Calculated properties

## GaAgMg₆ in No. 139
r2SCAN meta-GGA results
spectral width of the indefinite-permittivity range: 0.00 eV
⟨ε2^inter⟩ (800–2500 nm): 62

## CsRbAuAs in Ama2
r2SCAN+rVV10 results
hole effective mass along the c axis: 1.3 m₀
mh* along a: 2.7 m₀
b-axis hole effective mass: 2.8 m₀

## C11H10MoNO4Pt in P-1
r2SCAN+rVV10 results
shortest H–C bond length: 1.08 angstrom
shortest C–O bond length: 1.15 angstrom
shortest N–C bond length: 1.34 angstrom
shortest Pt–C bond length: 1.85 angstrom
shortest Mo–C bond length: 1.99 angstrom

## Ca2Pd2Au in Immm
r2SCAN meta-GGA results
density of states at the Fermi level with spin-orbit coupling: 0.31 per eV per atom

## AgPt₉Zr₂ in No. 123
r2SCAN meta-GGA results
ε″ (interband, 0.5 eV): 41
ε″ (interband, 0.75 eV): 34
ε″ (interband, 1 eV): 27
ε″ (interband, 1.25 eV): 20
ε″ (interband, 1.5 eV): 28
ε″ (interband, 2 eV): 36

## ordered Hf₀.₅Ti₁.₅Mn in No. 123
r2SCAN meta-GGA results
ε″ (interband, 0.5 eV): 75
ε″ (interband, 0.75 eV): 54
ε″ (interband, 1 eV): 38
ε″ (interband, 1.25 eV): 22
ε″ (interband, 1.5 eV): 17
ε″ (interband, 2 eV): 14

## ordered Sr₀.₈Ca₀.₂H₂ in No. 166
r2SCAN meta-GGA results
ΔHf: -0.63 eV atom⁻¹

## TiBiS₂ in No. 13
r2SCAN meta-GGA results
shortest Ti–S bond length: 2.44 angstrom
shortest Bi–S bond length: 2.86 angstrom

## LaLiF₄ in No. 88
r2SCAN meta-GGA results
Vzz at the Li nucleus: 0.082 ×10²¹ V/m²
Li quadrupolar asymmetry parameter ηQ: 0.00
magnitude of the Li quadrupole coupling constant: 0.079 MHz
max. NQR freq. (Li): 0.040 MHz
Vzz at the La nucleus: -7.84 ×10²¹ V/m²
La quadrupolar asymmetry parameter ηQ: 0.00

## NpTb₃Rb₃S₈ in No. 166
r2SCAN+rVV10 results
remark: 4f levels left out
theoretical minimum direct band gap: 1.10 eV
theoretical SOC-corrected band gap: 1.28 eV

## YPO4 in Cmcm
r2SCAN meta-GGA results
ΔHf: -3.28 eV atom⁻¹

## SnAuPSe₃ in No. 2
r2SCAN+rVV10 results
compression modulus: 19 GPa

## SnHg₂Se₄ in No. 121
r2SCAN+rVV10 results
valence-band separation Ev1 − Ev2: 0.00 eV

## Ga₂CoMgLa in No. 123
r2SCAN meta-GGA results
magnitude of the Mg quadrupole coupling constant: 14.0 MHz
max. NQR freq. (Mg): 4.21 MHz
Vzz at the Co nucleus: -2.15 ×10²¹ V/m²
Co quadrupolar asymmetry parameter ηQ: 0.00
magnitude of the Co quadrupole coupling constant: 21.8 MHz
max. NQR freq. (Co): 4.67 MHz

## C₇H₅MnNO₅ in No. 14
HSE06 hybrid DFT results
theoretical minimum direct band gap: 3.31 eV

## Ni₂MgNd₂ in No. 127
r2SCAN meta-GGA results
elastic constant C11: 82.8 GPa
elastic constant C12: 54.3 GPa
elastic constant C13: 54.2 GPa
elastic constant C33: 92.7 GPa
elastic constant C44: 35.0 GPa
elastic constant C66: 33.8 GPa